Simulation summary

In the lab, the (001) surface of KCl (Fm-3m) shows a surface energy of 0.11 J/m² (single crystal, (001) face, 298 K, in air, cleavage). When a (001)-oriented surface of sylvite (muriate of potash) (9.4 Å thin film) is calculated with GGA-PBE (remark: doubtful: it includes the strain energy of another functional's geometry), the surface energy is 0.10 J/m².